Calculated properties

Si diffusion along the Σ11 (332)[1-10] symmetric tilt grain boundary in bcc W by RPBE (remark: the same calculation in r2SCAN missed its lab check) → E(substitutional Si) − E(most stable Si state there) 0.00 eV, energy of the Si_W–V_W pair relative to the most stable Si state there 1.29 eV, energy of interstitial or interstitialcy Si above the most favourable Si configuration there 0.50 eV
Si diffusion along the coincidence interface of W(110) with N-terminated TiN(111), matched at 14:13 surface cells, rotated by 0.8°, TiN strained by 0.8% and -2.2% by GGA-PBEsol (remark: the same calculation in r2SCAN missed its lab check; an idealized interface) → E(substitutional Si) − E(most stable Si state there) 0.00 eV, energy of the Si_W–V_W pair relative to the most stable Si state there 1.05 eV
diffusion of Si within the plane of the Σ3 (111)/[1-10] symmetric tilt GB of FCC Al by r²SCAN (remark: this method missed its lab check) → E(substitutional Si) − E(most stable Si state there) 0.00 eV, energy of the Si_Al–V_Al pair relative to the most stable Si state there 0.61 eV, energy of interstitial or interstitialcy Si above the most favourable Si configuration there 2.40 eV